Calculated properties

polar orthorhombic (Pca21) ZrO2 with uncompensated vacancies on 3.12% of the O sites, (001) film at +2% biaxial strain, Zr32O62 cell | r²SCAN+rVV10 | average Bader charge of Zr 2.61 e | average Bader charge of O -1.35 e
gas-phase reaction ZnMe2(PMe3) → ZnMe2 + PMe3 | a collision-limit estimate on CCSD(T)//PBE0-D3(BJ) (remark: not checked against measurements; at the collision or kT/h limit) | log10 of an upper bound on the high-pressure rate constant in s⁻¹ at 200 °C 13.0
layered hexagonal phase of AlN containing magnesium at 8.33% and titanium at 8.33% of the cation sites, constrained to stay flat, stress-free, one quasi-random Al40Mg4Ti4N48 cell | r²SCAN+rVV10 (remark: not checked against measurements) | lattice constant a 3.325 angstrom | unit-cell parameter c 4.165 angstrom
O-site F dopant in low-density a-InGaZnO4 (4.75 g/cc), charge +1, as a fluoride ion, with F bonded to Ga at 1.91 Å, Ga at 2.33 Å, In at 2.44 Å | r2SCAN (remark: a learned potential made the glass) | highest defect-mode frequency in the harmonic, fixed-host approximation 395 cm^-1 | Bader partial charge on that fluorine -0.80 e